We ran ωB97M-V/SMD//B3LYP-D4 on the first intermediate in the aqueous cleavage of the Si-O bond of SiF3-OSiH3 (a cluster model of SiO2) by NH2OH (by its O) (3 further explicit waters, etchant at 1 mol/L, associative path; at this point: adduct) and found that its Si-O Wiberg bond order (bond to the leaving group) is 0.72, its intrinsic atomic orbital charge on the central Si is 2.03 e and its intrinsic atomic orbital charge on the leaving O is -1.03 e.
When the third transition state in the aqueous cleavage of the Si-O bond of Si(OH)2-O in the ring Si(OH)2O(SiH2O)3 (a cluster model of SiO2) by H2PO4⁻ (3 further explicit waters, etchant at 1 mol/L, associative path; at this point: Si-O breaks) is calculated with ωB97M-V/SMD//B3LYP-D4, the Si-O Wiberg bond order (bond to the leaving group) is 0.22, the intrinsic atomic orbital charge on the central Si is 1.89 e and the intrinsic atomic orbital charge on the leaving O is -0.86 e.
We ran ωB97M-V/SMD//B3LYP-D4 on the intermediate in the aqueous cleavage of the Si-O bond of Si(OH)3-OH by water (1 further explicit water, in pure water, associative path; at this point: adduct) and found that its Si-O Wiberg bond order (bond to the leaving group) is 0.64, its intrinsic atomic orbital charge on the central Si is 1.89 e and its intrinsic atomic orbital charge on the leaving O is -0.95 e.
When the second transition state in the aqueous cleavage of the Si-O bond of SiF3-OAl(OH)3⁻ (a cluster model of a silicate of Al) by HF (3 further explicit waters, etchant at 1 mol/L, associative path; at this point: 2 H transfers) is calculated with ωB97M-V/SMD//B3LYP-D4, the Si-O Wiberg bond order (bond to the leaving group) is 0.67, the intrinsic atomic orbital charge on the central Si is 2.05 e and the intrinsic atomic orbital charge on the leaving O is -0.98 e.
We ran ωB97M-V/SMD//B3LYP-D4 on the first transition state in the aqueous cleavage of the Si-O bond of Si(OH)3-OAl(OH)2(H2O) (a cluster model of a silicate of Al) by H3PO4 (3 further explicit waters, etchant at 1 mol/L, associative path; at this point: Si-O forms and H transfer) and found that its Si-O Wiberg bond order (bond to the leaving group) is 0.65, its intrinsic atomic orbital charge on the central Si is 1.87 e, its intrinsic atomic orbital charge on the leaving O is -0.96 e and its Si-O Wiberg bond order (forming bond) is 0.46.
We ran ωB97M-V/SMD//B3LYP-D4 on the fourth intermediate in the aqueous cleavage of the Si-O bond of SiF3-OGa(OH)2(H2O) (a cluster model of a silicate of Ga) by HF (3 further explicit waters, etchant at 1 mol/L, associative path; at this point: adduct) and found that its Si-O Wiberg bond order (bond to the leaving group) is 0.43, its intrinsic atomic orbital charge on the central Si is 1.97 e and its intrinsic atomic orbital charge on the leaving O is -0.82 e.
We ran ωB97M-V/SMD//B3LYP-D4 on the third transition state in the aqueous cleavage of the Si-O bond of SiF3-OTi(OH)3 (a cluster model of a silicate of Ti) by F⁻ (3 further explicit waters, etchant at 1 mol/L, associative path; at this point: H transfer) and found that its Si-O Wiberg bond order (bond to the leaving group) is 0.54, its intrinsic atomic orbital charge on the central Si is 1.96 e and its intrinsic atomic orbital charge on the leaving O is -0.81 e.
We ran ωB97M-V/SMD//B3LYP-D4 on the first intermediate in the aqueous cleavage of the Si-O bond of Si(OH)3-OB(OH)3⁻ (a cluster model of borosilicate glass) by F⁻ with NH4⁺ (3 further explicit waters, etchant at 1 mol/L, its parts already together, associative path; at this point: adduct) and found that its Si-O Wiberg bond order (bond to the leaving group) is 0.57, its intrinsic atomic orbital charge on the central Si is 1.89 e, its intrinsic atomic orbital charge on the leaving O is -0.88 e and its Si-F Wiberg bond order (new bond) is 0.45.